{"compound": "monoclinic hafnium oxide", "space_group": "No. 14", "system": "F_O, charge 0, spin 1/2, on the O site with 3 Hf at a mean 2.08 Å, about C1 symmetry, nucleus: Hf with 7 O at 2.07 to 2.25 Å, 3.2 Å from the atom with the most spin", "method": "PBEsol on HSE06 geometries", "remark": "hardly checked against measurements for such a metal; the orbital term is left out, and may be large; the isotropic part lacks core polarization", "A_iso(¹⁷⁷Hf) [MHz]": -10.2, "b(¹⁷⁷Hf) in A∥ = a + 2b [MHz]": 5.23}